{"compound": "ordered Mg₀.₈Cd₀.₂Te", "space_group": "I4̄, No. 82", "method": "r²SCAN with independent particles and G0W0's gap", "Abbe number": 15.2, "variation of the optical absorption onset with polarisation [eV]": 0.00, "high-frequency dielectric constant ε∞ in the independent-particle approximation": 5.01, "theoretical maximum solar cell efficiency for a film 30 nm thick [%]": 0.128, "linear absorption coefficient at a wavelength of 589 nm [per μm]": 0.00}
{"compound": "Ca₂SnO₄", "space_group": "Pbam, No. 55", "method": "r²SCAN with independent particles and HSE06's gap", "Abbe number": 41.5, "variation of the optical absorption onset with polarisation [eV]": 0.19, "high-frequency dielectric constant ε∞ in the independent-particle approximation": 3.47, "theoretical maximum solar cell efficiency for a film 500 nm thick [%]": 0.0, "linear absorption coefficient at a wavelength of 589 nm [per μm]": 0.00}
{"compound": "Sn2OF5", "space_group": "C2/m", "method": "r²SCAN with independent particles and HSE06's gap", "Abbe number": 24.4, "variation of the optical absorption onset with polarisation [eV]": 0.45, "high-frequency dielectric constant ε∞ in the independent-particle approximation": 2.80, "theoretical maximum solar cell efficiency for a film 500 nm thick [%]": 0.0, "linear absorption coefficient at a wavelength of 589 nm [per μm]": 0.00}
{"compound": "pretulite (ScPO₄)", "method": "r²SCAN with independent particles and HSE06's gap", "Abbe number": 56.5, "variation of the optical absorption onset with polarisation [eV]": 0.03, "high-frequency dielectric constant ε∞ in the independent-particle approximation": 3.26, "theoretical maximum solar cell efficiency for a film 500 nm thick [%]": 0.0, "linear absorption coefficient at a wavelength of 589 nm [per μm]": 0.00}
{"compound": "Ga2Al4O9", "space_group": "P-3c1", "method": "r²SCAN with independent particles and HSE06's gap", "Abbe number": 75.6, "variation of the optical absorption onset with polarisation [eV]": 0.06, "high-frequency dielectric constant ε∞ in the independent-particle approximation": 3.15, "theoretical maximum solar cell efficiency for a film 500 nm thick [%]": 0.0, "linear absorption coefficient at a wavelength of 589 nm [per μm]": 0.00}
{"compound": "hexagonal GdInO₃", "method": "r²SCAN with independent particles and HSE06's gap", "Abbe number": 28.7, "variation of the optical absorption onset with polarisation [eV]": 0.21, "high-frequency dielectric constant ε∞ in the independent-particle approximation": 3.91, "theoretical maximum solar cell efficiency for a film 30 nm thick [%]": 0.027, "linear absorption coefficient at a wavelength of 589 nm [per μm]": 0.00}
{"compound": "Sr2YNbO6", "space_group": "P21/c", "method": "r²SCAN with independent particles and HSE06's gap", "Abbe number": 31.8, "variation of the optical absorption onset with polarisation [eV]": 0.03, "high-frequency dielectric constant ε∞ in the independent-particle approximation": 4.02, "theoretical maximum solar cell efficiency for a film 500 nm thick [%]": 0.0, "linear absorption coefficient at a wavelength of 589 nm [per μm]": 0.00}
{"compound": "BaTiOF₄", "space_group": "Pbcm, No. 57", "method": "r²SCAN with independent particles and HSE06's gap", "Abbe number": 37.1, "variation of the optical absorption onset with polarisation [eV]": 0.65, "high-frequency dielectric constant ε∞ in the independent-particle approximation": 2.99, "theoretical maximum solar cell efficiency for a film 500 nm thick [%]": 0.0, "linear absorption coefficient at a wavelength of 589 nm [per μm]": 0.00}